{"compound": "amorphous 1:3:6 indium-gallium-zinc oxide", "system": "O atom (neighbours Ga at 1.85 Å (which has 4 O), Zn at 1.89 Å (4 O), Zn at 1.94 Å (4 O)), defect-free quenched configuration #3, spectral broadening 1 eV, measured ZnO peak used as the energy calibration standard", "method": "r2SCAN with a full core hole", "remark": "such values missed their lab check; a learned potential made the glass", "rising-edge energy at 0.25 Mb in the O K-edge absorption spectrum [eV]": 532.18, "spectral centroid E_c of the oxygen K-edge absorption in the range 528 to 548 eV [eV]": 538.87, "1st peak energy in O K-XANES (of 4 peaks) [eV]": 534.8, "absorption peak position E_peak at the O K edge (peak 2 of 4) [eV]": 538.1, "O K-edge XANES peak position (peak 3 of 4) [eV]": 541.5, "X-ray absorption peak energy E_p (O K edge, 4th of 4 peaks) [eV]": 546.3}
{"compound": "a-Ga₂O₃", "system": "O atom (neighbours Ga at 1.83 Å (which has 5 O), Ga at 1.83 Å (5 O), Ga at 1.95 Å (5 O)), defect-free quenched configuration #1, spectral broadening 1 eV, measured ZnO peak used as the energy calibration standard", "method": "LAK with a full core hole on r2SCAN geometries", "remark": "such values missed their lab check; a learned potential made the glass", "rising-edge energy at 0.25 Mb in the O K-edge absorption spectrum [eV]": 533.11, "spectral centroid E_c of the oxygen K-edge absorption in the range 528 to 548 eV [eV]": 539.37, "1st peak energy in O K-XANES (of 4 peaks) [eV]": 535.2, "absorption peak position E_peak at the O K edge (peak 2 of 4) [eV]": 538.8, "O K-edge XANES peak position (peak 3 of 4) [eV]": 540.4, "X-ray absorption peak energy E_p (O K edge, 4th of 4 peaks) [eV]": 545.0}
{"compound": "amorphous 3:1:2 indium-gallium-zinc oxide", "system": "O atom (of a hydroxyl; neighbours In at 2.13 Å (which has 5 O), In at 2.16 Å (6 O); H at 0.973 Å; 0.97 Å from the defect) at interstitial H (charge +1; as a hydroxyl; nearest metals In at 2.6 Å, In at 2.7 Å, Ga at 2.9 Å, In at 3.0 Å and Ga at 3.1 Å), broadening = 1 eV, energy calibrated to expt. ZnO peak", "method": "r2SCAN with a full core hole", "remark": "such values missed their lab check; a learned potential made the glass", "rising-edge energy at 0.25 Mb in the O K-edge absorption spectrum [eV]": 533.61, "spectral centroid E_c of the oxygen K-edge absorption in the range 528 to 548 eV [eV]": 539.06, "1st peak energy in O K-XANES (of 2 peaks) [eV]": 536.8, "absorption peak position E_peak at the O K edge (peak 2 of 2) [eV]": 546.6}
{"compound": "amorphous 4:2:3 indium-gallium-zinc oxide", "system": "O atom (neighbours Zn at 1.93 Å (which has 4 O), Zn at 2.01 Å (4 O), In at 2.17 Å (6 O), In at 2.24 Å (6 O)), defect-free quenched configuration #1, spectral broadening 1 eV, measured ZnO peak used as the energy calibration standard", "method": "r2SCAN with half a core hole", "remark": "such values missed their lab check; a learned potential made the glass", "rising-edge energy at 0.25 Mb in the O K-edge absorption spectrum [eV]": 531.80, "spectral centroid E_c of the oxygen K-edge absorption in the range 528 to 548 eV [eV]": 538.57, "1st peak energy in O K-XANES (of 2 peaks) [eV]": 534.3, "absorption peak position E_peak at the O K edge (peak 2 of 2) [eV]": 536.8}
{"compound": "a-InGaZnO₄", "system": "O atom (neighbours Ga at 1.93 Å (which has 6 O), In at 2.16 Å (5 O), In at 2.19 Å (5 O)), defect-free quenched configuration #4, spectral broadening 1 eV, measured ZnO peak used as the energy calibration standard", "method": "r2SCAN with half a core hole", "remark": "such values missed their lab check; a learned potential made the glass", "rising-edge energy at 0.25 Mb in the O K-edge absorption spectrum [eV]": 531.37, "spectral centroid E_c of the oxygen K-edge absorption in the range 528 to 548 eV [eV]": 538.53, "1st peak energy in O K-XANES (of 3 peaks) [eV]": 532.7, "absorption peak position E_peak at the O K edge (peak 2 of 3) [eV]": 534.8, "O K-edge XANES peak position (peak 3 of 3) [eV]": 539.5}
{"compound": "a-In₂O₃", "system": "O atom (neighbours In at 2.06 Å (which has 5 O), In at 2.07 Å (6 O), In at 2.12 Å (6 O)), defect-free quenched configuration #4, spectral broadening 1 eV, measured ZnO peak used as the energy calibration standard", "method": "LAK with a full core hole on r2SCAN geometries", "remark": "such values missed their lab check; a learned potential made the glass", "rising-edge energy at 0.25 Mb in the O K-edge absorption spectrum [eV]": 531.33, "spectral centroid E_c of the oxygen K-edge absorption in the range 528 to 548 eV [eV]": 538.11, "1st peak energy in O K-XANES (of 2 peaks) [eV]": 533.5, "absorption peak position E_peak at the O K edge (peak 2 of 2) [eV]": 538.1}
{"compound": "amorphous In-Ga-Zn oxide (In:Ga:Zn = 1:2:1)", "system": "O atom (neighbours Ga at 1.83 Å (which has 4 O), Ga at 1.85 Å (4 O), Zn at 1.99 Å (4 O); 3.11 Å from the defect) at an O vacancy (charge +2; the missing O was bonded to 3 Ga; nearest metals Ga at 2.5 Å, Ga at 2.6 Å, Ga at 2.8 Å, Zn at 3.5 Å and Ga at 3.6 Å), 1 eV broadening, energy scale calibrated to ZnO's measured peak", "method": "r2SCAN with half a core hole", "remark": "such values missed their lab check; a learned potential made the glass; includes a lasting rearrangement of the glass", "rising-edge energy at 0.25 Mb in the O K-edge absorption spectrum [eV]": 532.52, "spectral centroid E_c of the oxygen K-edge absorption in the range 528 to 548 eV [eV]": 539.14, "1st peak energy in O K-XANES (of 4 peaks) [eV]": 533.9, "absorption peak position E_peak at the O K edge (peak 2 of 4) [eV]": 537.7, "O K-edge XANES peak position (peak 3 of 4) [eV]": 540.7, "X-ray absorption peak energy E_p (O K edge, 4th of 4 peaks) [eV]": 543.3}
{"compound": "amorphous 3:1:1 indium-gallium-zinc oxide", "system": "O atom (neighbours Zn at 1.92 Å (which has 4 O), Zn at 1.94 Å (4 O), Zn at 1.96 Å (4 O), In at 2.17 Å (6 O); 2.98 Å from the defect) at an O vacancy (charge 0; the missing O was bonded to 2 In and 2 Zn; nearest metals In at 1.7 Å, Zn at 2.1 Å, In at 2.2 Å, Zn at 2.6 Å and Ga at 3.2 Å), broadening = 1 eV, energy calibrated to expt. ZnO peak", "method": "LAK with a full core hole on r2SCAN geometries", "remark": "such values missed their lab check; a learned potential made the glass", "rising-edge energy at 0.25 Mb in the O K-edge absorption spectrum [eV]": 532.22, "spectral centroid E_c of the oxygen K-edge absorption in the range 528 to 548 eV [eV]": 538.62, "1st peak energy in O K-XANES (of 2 peaks) [eV]": 535.3, "absorption peak position E_peak at the O K edge (peak 2 of 2) [eV]": 543.8}
{"compound": "amorphous In-Ga-Zn oxide (In:Ga:Zn = 5:1:6)", "system": "O atom (neighbours Zn at 1.93 Å (which has 4 O), Zn at 1.96 Å (4 O), In at 2.09 Å (6 O)), defect-free, quenched sample 3, 1 eV broadening, energy scale calibrated to ZnO's measured peak", "method": "r2SCAN with half a core hole", "remark": "such values missed their lab check; a learned potential made the glass", "rising-edge energy at 0.25 Mb in the O K-edge absorption spectrum [eV]": 531.30, "spectral centroid E_c of the oxygen K-edge absorption in the range 528 to 548 eV [eV]": 538.64, "1st peak energy in O K-XANES (of 3 peaks) [eV]": 533.6, "absorption peak position E_peak at the O K edge (peak 2 of 3) [eV]": 537.4, "O K-edge XANES peak position (peak 3 of 3) [eV]": 540.6}
{"compound": "amorphous 5:1:3 indium-gallium-zinc oxide", "system": "O atom (of a hydroxyl; neighbours In at 2.18 Å (which has 6 O), In at 2.19 Å (6 O), In at 2.27 Å (5 O); H at 0.984 Å; 0.98 Å from the defect) at interstitial H (charge +1; as a hydroxyl; nearest metals In at 2.3 Å, In at 2.5 Å, In at 2.6 Å, Ga at 2.6 Å and In at 3.2 Å), broadening = 1 eV, energy calibrated to expt. ZnO peak", "method": "r2SCAN with a full core hole", "remark": "such values missed their lab check; a learned potential made the glass", "rising-edge energy at 0.25 Mb in the O K-edge absorption spectrum [eV]": 533.79, "spectral centroid E_c of the oxygen K-edge absorption in the range 528 to 548 eV [eV]": 539.26, "1st peak energy in O K-XANES (of 2 peaks) [eV]": 536.1, "absorption peak position E_peak at the O K edge (peak 2 of 2) [eV]": 539.9}
{"compound": "amorphous In-Ga oxide (In:Ga = 1:1)", "system": "hydroxyl's O at interstitial H (charge +1)", "method": "r2SCAN with a full core hole", "remark": "such values missed their lab check; a learned potential made the glass; some sites include a lasting rearrangement of the glass", "mean O K-edge absorption onset over 16 sites (cross-section threshold 0.25 Mb, 1 eV broadening, calibrated to the measured ZnO peak) [eV]": 533.35, "lowest O K-edge XAS onset energy among 16 sites (at a cross section of 0.25 Mb, broadened by 1 eV, aligned to the experimental ZnO peak) [eV]": 532.55, "highest O K-edge XAS onset energy among 16 sites (at a cross section of 0.25 Mb, broadened by 1 eV, aligned to the experimental ZnO peak) [eV]": 534.03, "1σ scatter of the O K-edge XAS onset over 16 sites [eV]": 0.41, "photon energy at which the O K-edge absorption cross-section rises to 0.25 Mb (mean of the 3 sites where the absorber is bonded to 2 In, 1 eV broadening, calibrated on the experimental ZnO peak) [eV]": 532.90, "mean O K-edge onset energy of the 5 sites coordinated by 2 In and 1 Ga (at a cross section of 0.25 Mb, 1 eV broadening, aligned to the experimental ZnO peak) [eV]": 533.72}
{"compound": "amorphous In-Ga-Zn oxide (In:Ga:Zn = 2:1:2)", "system": "O atom (neighbours Ga at 1.97 Å (which has 3 O), Zn at 2.01 Å (4 O), In at 2.15 Å (4 O), In at 2.32 Å (6 O); 2.5 Å from the defect) at an O vacancy (charge 0; the missing O was bonded to 1 In, 1 Ga and 1 Zn; nearest metals Ga at 1.5 Å, Zn at 1.6 Å, In at 2.2 Å, Zn at 3.3 Å and Zn at 3.4 Å), 1 eV broadening, energy scale calibrated to ZnO's measured peak", "method": "r2SCAN with half a core hole", "remark": "such values missed their lab check; a learned potential made the glass", "rising-edge energy at 0.25 Mb in the O K-edge absorption spectrum [eV]": 530.72, "spectral centroid E_c of the oxygen K-edge absorption in the range 528 to 548 eV [eV]": 538.36, "1st peak energy in O K-XANES (of 3 peaks) [eV]": 531.4, "absorption peak position E_peak at the O K edge (peak 2 of 3) [eV]": 535.2, "O K-edge XANES peak position (peak 3 of 3) [eV]": 537.7}
{"compound": "amorphous 1:1:4 indium-gallium-zinc oxide", "system": "O atom (neighbours Zn at 1.92 Å (which has 4 O), Ga at 1.96 Å (5 O), Zn at 1.96 Å (5 O), Zn at 2.24 Å (5 O)), defect-free quenched configuration #1, spectral broadening 1 eV, measured ZnO peak used as the energy calibration standard", "method": "LAK with a full core hole on r2SCAN geometries", "remark": "such values missed their lab check; a learned potential made the glass", "rising-edge energy at 0.25 Mb in the O K-edge absorption spectrum [eV]": 531.84, "spectral centroid E_c of the oxygen K-edge absorption in the range 528 to 548 eV [eV]": 539.10, "1st peak energy in O K-XANES (of 4 peaks) [eV]": 533.5, "absorption peak position E_peak at the O K edge (peak 2 of 4) [eV]": 538.1, "O K-edge XANES peak position (peak 3 of 4) [eV]": 542.7, "X-ray absorption peak energy E_p (O K edge, 4th of 4 peaks) [eV]": 547.1}
{"compound": "amorphous In-Ga mixed oxide with a molar In-to-Ga ratio of 3:1", "system": "O atom (neighbours Ga at 1.82 Å (which has 4 O), In at 2.14 Å (5 O), In at 2.19 Å (5 O)), defect-free quenched configuration #3, spectral broadening 1 eV, measured ZnO peak used as the energy calibration standard", "method": "r2SCAN with half a core hole", "remark": "such values missed their lab check; a learned potential made the glass", "rising-edge energy at 0.25 Mb in the O K-edge absorption spectrum [eV]": 531.61, "spectral centroid E_c of the oxygen K-edge absorption in the range 528 to 548 eV [eV]": 538.77, "1st peak energy in O K-XANES (of 3 peaks) [eV]": 534.2, "absorption peak position E_peak at the O K edge (peak 2 of 3) [eV]": 538.0, "O K-edge XANES peak position (peak 3 of 3) [eV]": 540.7}
{"compound": "amorphous In-Ga-Zn oxide (In:Ga:Zn = 4:1:1)", "system": "O atom (of a hydroxyl; neighbours In at 2.12 Å (which has 6 O), In at 2.20 Å (6 O), In at 2.38 Å (6 O); H at 0.984 Å; 0.98 Å from the defect) at interstitial H (charge +1; as a hydroxyl; nearest metals In at 2.7 Å, In at 2.7 Å, In at 2.8 Å, In at 3.0 Å and In at 3.1 Å), 1 eV broadening, energy scale calibrated to ZnO's measured peak", "method": "LAK with a full core hole on r2SCAN geometries", "remark": "such values missed their lab check; a learned potential made the glass; the structure isn't a minimum in HSE06; includes a lasting rearrangement of the glass", "rising-edge energy at 0.25 Mb in the O K-edge absorption spectrum [eV]": 533.34, "spectral centroid E_c of the oxygen K-edge absorption in the range 528 to 548 eV [eV]": 539.54, "1st peak energy in O K-XANES (of 2 peaks) [eV]": 537.2, "absorption peak position E_peak at the O K edge (peak 2 of 2) [eV]": 545.2}
{"compound": "amorphous In-Ga-Zn oxide (In:Ga:Zn = 10:1:1)", "system": "O atom (neighbours Ga at 1.88 Å (which has 4 O), In at 2.06 Å (4 O), In at 2.07 Å (5 O)), defect-free, quenched sample 4, 1 eV broadening, energy scale calibrated to ZnO's measured peak", "method": "LAK with a full core hole on r2SCAN geometries", "remark": "such values missed their lab check; a learned potential made the glass", "rising-edge energy at 0.25 Mb in the O K-edge absorption spectrum [eV]": 531.94, "spectral centroid E_c of the oxygen K-edge absorption in the range 528 to 548 eV [eV]": 538.26, "1st peak energy in O K-XANES (of 4 peaks) [eV]": 533.4, "absorption peak position E_peak at the O K edge (peak 2 of 4) [eV]": 534.9, "O K-edge XANES peak position (peak 3 of 4) [eV]": 541.5, "X-ray absorption peak energy E_p (O K edge, 4th of 4 peaks) [eV]": 546.1}